Relaxed structures from a DFT study of the reaction 2 N (adatoms) → N2(g) (desorption of a group V dimer) at two adatoms in neighbouring hollows (bare N and bare N) on clean Al0.25Ga0.75N(0001) with N adatoms

They can include metastable forms and reference structures, such as a clean host or a free molecule. Learned potentials proposed many of the starting structures, and made any amorphous part.

A slab (Al12B3F9Ga36H9N51), relaxed in r2SCAN+rVV10 with the first 45 atoms held:
120
Lattice="10.9418 0 0 -5.4709 9.4759 0 0 0 27.5" pbc="T T F"
F 3.07 1.156 6
F 8.406 2.08 6
F -0.534 3.081 6
F -2.401 4.314 6
F 2.935 5.239 6
F 4.937 6.24 6
F 3.07 7.473 6
F -2.536 8.398 6
F -0.534 9.398 6
B 3.647 0 6.457
B -1.824 3.159 6.457
B 3.647 6.317 6.457
H 9.118 0 6.987
H 0.912 1.579 6.987
H 6.383 1.579 6.987
H 3.647 3.159 6.987
H 0.912 4.738 6.987
H 6.383 4.738 6.987
H -1.824 6.317 6.987
H -4.559 7.897 6.987
H 0.912 7.897 6.987
N 3.647 0 7.997
N 9.118 0 7.997
N 0.912 1.579 7.997
N 6.383 1.579 7.997
N -1.824 3.159 7.997
N 3.647 3.159 7.997
N 0.912 4.738 7.997
N 6.383 4.738 7.997
N -1.824 6.317 7.997
N 3.647 6.317 7.997
N -4.559 7.897 7.997
N 0.912 7.897 7.997
Ga 1.824 0 8.622
Ga 7.295 0 8.622
Ga -0.912 1.579 8.622
Al 4.559 1.579 8.622
Ga 1.824 3.159 8.622
Ga 7.294 3.159 8.622
Ga -0.912 4.738 8.622
Al 4.559 4.738 8.622
Al -3.647 6.317 8.622
Ga 1.824 6.317 8.622
Ga -0.912 7.897 8.622
Ga 4.559 7.897 8.622
N 4.612 1.582 10.497
N 1.823 3.152 10.549
N 4.552 4.734 10.487
N 7.27 6.355 10.497
N 7.33 0.044 10.583
N 9.999 1.529 10.587
N 7.275 3.116 10.576
N -0.916 4.742 10.551
N 1.821 6.33 10.559
N -0.898 7.887 10.565
N 4.577 7.949 10.586
N -3.676 9.429 10.568
Ga 3.653 0.017 11.161
Ga 0.904 1.566 11.184
Al 6.369 1.572 11.2
Ga 3.669 3.142 11.197
Ga -1.816 3.162 11.196
Ga 0.905 4.743 11.205
Ga 6.376 4.739 11.159
Ga -1.842 6.312 11.205
Ga 3.666 6.329 11.178
Ga 0.929 7.924 11.211
Al 6.367 7.88 11.189
Al 3.646 9.46 11.229
N 3.639 0.016 13.084
N 6.35 1.544 13.093
N 0.911 1.59 13.111
N 3.676 3.168 13.12
N 6.331 4.716 13.064
N 0.937 4.802 13.131
N -1.841 6.3 13.144
N 3.644 6.282 13.114
N 6.362 7.837 13.082
N -1.773 3.213 13.162
N 0.969 7.939 13.164
N 3.613 9.451 13.186
Ga -0.911 1.587 13.702
Ga 7.273 3.152 13.684
Al 4.555 4.723 13.734
Al 1.859 6.335 13.691
Ga -0.937 7.911 13.704
Ga -3.66 9.431 13.683
Al 7.267 0.069 13.755
Ga 1.86 3.199 13.77
Ga 7.259 6.24 13.812
Ga 4.498 1.574 13.916
Ga -0.842 4.82 13.886
Ga 4.588 7.804 13.862
N 4.602 4.796 15.529
N 1.781 6.399 15.529
N 7.4 3.105 15.571
N -0.851 7.896 15.607
N -3.742 9.448 15.582
N 7.292 0.04 15.734
N 1.697 3.19 15.651
N 7.267 6.145 15.718
N 9.991 1.539 15.801
Al 0.917 7.931 15.829
N 4.394 1.478 15.855
Ga 0.948 1.586 15.957
N -0.778 4.853 16.018
N 4.58 7.865 15.957
Al 3.623 9.428 16.014
Ga -1.768 3.25 16.053
Ga 6.32 4.561 16.371
Al 1.236 4.798 16.429
Ga 3.55 6.145 16.415
Ga -1.953 9.302 16.443
Ga 6.17 1.861 16.505
Ga -1.921 6.517 16.514
Ga -4.338 7.82 16.5
Ga 3.869 3.507 16.937
N 2.676 4.893 17.608
N -2.724 7.93 17.622
N 5.67 3.277 17.691

A slab (Al12B3F9Ga36H9N49), relaxed in r2SCAN+rVV10 with the first 45 atoms held:
118
Lattice="10.9418 0 0 -5.4709 9.4759 0 0 0 27.5" pbc="T T F"
F 3.07 1.156 6
F 8.406 2.08 6
F -0.534 3.081 6
F -2.401 4.314 6
F 2.935 5.239 6
F 4.937 6.24 6
F 3.07 7.473 6
F -2.536 8.398 6
F -0.534 9.398 6
B 3.647 0 6.457
B -1.824 3.159 6.457
B 3.647 6.317 6.457
H 9.118 0 6.987
H 0.912 1.579 6.987
H 6.383 1.579 6.987
H 3.647 3.159 6.987
H 0.912 4.738 6.987
H 6.383 4.738 6.987
H -1.824 6.317 6.987
H -4.559 7.897 6.987
H 0.912 7.897 6.987
N 3.647 0 7.997
N 9.118 0 7.997
N 0.912 1.579 7.997
N 6.383 1.579 7.997
N -1.824 3.159 7.997
N 3.647 3.159 7.997
N 0.912 4.738 7.997
N 6.383 4.738 7.997
N -1.824 6.317 7.997
N 3.647 6.317 7.997
N -4.559 7.897 7.997
N 0.912 7.897 7.997
Ga 1.824 0 8.622
Ga 7.295 0 8.622
Ga -0.912 1.579 8.622
Al 4.559 1.579 8.622
Ga 1.824 3.159 8.622
Ga 7.294 3.159 8.622
Ga -0.912 4.738 8.622
Al 4.559 4.738 8.622
Al -3.647 6.317 8.622
Ga 1.824 6.317 8.622
Ga -0.912 7.897 8.622
Ga 4.559 7.897 8.622
N 4.612 1.586 10.509
N 4.552 4.732 10.503
N 7.262 6.349 10.502
N 7.329 0.039 10.575
N 10.001 1.537 10.568
N 7.264 3.119 10.573
N 1.827 3.159 10.56
N -0.915 4.733 10.558
N 1.824 6.316 10.566
N -0.892 7.892 10.557
N 4.576 7.943 10.576
N -3.671 9.442 10.559
Ga 3.651 0.014 11.165
Ga 0.895 1.57 11.18
Al 6.381 1.568 11.195
Ga 3.667 3.143 11.211
Ga 9.106 3.149 11.2
Ga 0.901 4.743 11.231
Ga 6.373 4.727 11.187
Ga -1.836 6.318 11.176
Ga 3.667 6.331 11.191
Ga 0.936 7.911 11.206
Al 6.369 7.9 11.17
Al 3.656 9.468 11.208
N 6.374 7.899 13.044
N 3.647 0.009 13.092
N 6.386 1.521 13.092
N 0.895 1.609 13.099
N -1.833 3.185 13.147
N 6.321 4.708 13.125
N -1.838 6.321 13.101
N 3.65 6.286 13.147
N 3.639 9.462 13.107
N 3.672 3.161 13.175
N 0.908 4.785 13.194
N 0.983 7.896 13.151
Ga 1.807 0.015 13.735
Al 7.323 0.015 13.714
Ga 1.812 3.152 13.749
Al 4.534 4.746 13.744
Al 1.873 6.325 13.742
Ga 7.269 6.321 13.701
Ga -0.909 7.903 13.708
Ga -0.916 1.598 13.764
Ga 7.278 3.103 13.798
Ga -0.971 4.774 13.846
Ga 4.602 7.864 13.843
Ga 4.583 1.516 13.863
N 1.774 0.111 15.61
N 4.531 4.71 15.646
N 1.797 6.324 15.635
N 7.255 6.267 15.604
N -0.808 7.924 15.615
N 1.924 9.411 15.596
N 9.986 1.589 15.717
N 7.292 3.092 15.751
N 1.765 3.232 15.758
N 4.669 7.926 15.84
N 4.51 1.475 15.86
N -0.945 4.834 15.868
Al 0.97 7.914 15.88
Ga 6.37 4.687 15.985
Al 0.883 4.82 16.015
Al 3.687 9.458 16.006
Ga 3.64 3.116 16.066
Ga 0.865 1.587 16.456
Ga 9.093 3.162 16.538
Ga -1.935 6.54 16.46
Ga -4.347 7.931 16.452
Ga -1.948 9.304 16.464
Ga 6.405 1.508 16.871
Ga 3.68 6.327 16.854
N -2.74 7.907 17.591

A slab (Al12B3F9Ga36H9N49), relaxed in r2SCAN+rVV10 with the first 45 atoms held:
118
Lattice="10.9418 0 0 -5.4709 9.4759 0 0 0 27.5" pbc="T T F"
F 3.07 1.156 6
F 8.406 2.08 6
F -0.534 3.081 6
F -2.401 4.314 6
F 2.935 5.239 6
F 4.937 6.24 6
F 3.07 7.473 6
F -2.536 8.398 6
F -0.534 9.398 6
B 3.647 0 6.457
B -1.824 3.159 6.457
B 3.647 6.317 6.457
H 9.118 0 6.987
H 0.912 1.579 6.987
H 6.383 1.579 6.987
H 3.647 3.159 6.987
H 0.912 4.738 6.987
H 6.383 4.738 6.987
H -1.824 6.317 6.987
H -4.559 7.897 6.987
H 0.912 7.897 6.987
N 3.647 0 7.997
N 9.118 0 7.997
N 0.912 1.579 7.997
N 6.383 1.579 7.997
N -1.824 3.159 7.997
N 3.647 3.159 7.997
N 0.912 4.738 7.997
N 6.383 4.738 7.997
N -1.824 6.317 7.997
N 3.647 6.317 7.997
N -4.559 7.897 7.997
N 0.912 7.897 7.997
Ga 1.824 0 8.622
Ga 7.295 0 8.622
Ga -0.912 1.579 8.622
Al 4.559 1.579 8.622
Ga 1.824 3.159 8.622
Ga 7.294 3.159 8.622
Ga -0.912 4.738 8.622
Al 4.559 4.738 8.622
Al -3.647 6.317 8.622
Ga 1.824 6.317 8.622
Ga -0.912 7.897 8.622
Ga 4.559 7.897 8.622
N 4.614 1.586 10.504
N 4.552 4.734 10.498
N 7.263 6.347 10.501
N 7.328 0.039 10.574
N 10.004 1.538 10.574
N 7.262 3.12 10.573
N 1.826 3.157 10.562
N -0.915 4.734 10.558
N 1.826 6.315 10.565
N -0.892 7.891 10.556
N 4.576 7.942 10.576
N -3.671 9.445 10.565
Ga 3.659 0.018 11.164
Ga 0.897 1.574 11.191
Al 6.377 1.569 11.199
Ga 3.673 3.144 11.207
Ga 9.103 3.154 11.195
Ga 0.901 4.744 11.23
Ga 6.367 4.728 11.19
Ga -1.836 6.318 11.179
Ga 3.669 6.327 11.197
Ga 0.937 7.909 11.204
Al 6.369 7.896 11.164
Al 3.654 9.466 11.203
N 6.375 7.888 13.039
N 3.662 0.014 13.09
N 6.379 1.523 13.09
N 0.898 1.612 13.132
N -1.838 3.191 13.147
N 6.31 4.71 13.125
N -1.836 6.319 13.104
N 0.985 7.895 13.146
N 3.634 9.462 13.105
N 3.683 3.162 13.151
N 0.911 4.788 13.19
N 3.653 6.283 13.152
Al 7.31 0.017 13.709
Ga 9.992 1.597 13.733
Ga 1.86 3.182 13.744
Al 1.875 6.327 13.741
Ga 7.268 6.307 13.705
Ga -0.902 7.904 13.709
Ga -3.64 9.461 13.691
Ga 7.263 3.107 13.787
Al 4.52 4.73 13.782
Ga 4.603 7.86 13.844
Ga 4.57 1.547 13.909
Ga -0.967 4.773 13.853
N 1.805 0.073 15.594
N 1.8 6.315 15.632
N 7.261 6.255 15.608
N -0.797 7.911 15.614
N 1.922 9.407 15.589
N 9.969 1.587 15.749
N 7.278 3.095 15.73
N 1.771 3.239 15.748
N 4.508 4.701 15.662
N 4.688 7.939 15.833
N 4.517 1.483 15.86
N -0.949 4.828 15.879
Al 0.979 7.903 15.889
Ga 0.887 1.612 15.982
Ga 6.337 4.686 15.984
Al 0.881 4.816 16.015
Al 3.673 9.439 16.033
Ga 3.673 3.135 16.532
Ga -1.931 6.539 16.458
Ga -4.341 7.906 16.457
Ga -1.897 9.318 16.47
Ga 9.038 3.184 16.576
Ga 6.394 1.518 16.819
Ga 3.693 6.292 16.838
N -2.73 7.924 17.58
